Computed values

* delta-Al3Ni2: PBEsol+DMFT largest persistent d-electron local moment in the paramagnet 0.024 μB, largest instantaneous d-electron local moment 0.937 μB, mass enhancement m*/m 1.101
* IrCoNiAl3 (space group Amm2, orthorhombic): PBEsol+DMFT largest persistent d-electron local moment in the paramagnet 0.334 μB, largest instantaneous d-electron local moment 1.356 μB, mass enhancement m*/m 1.447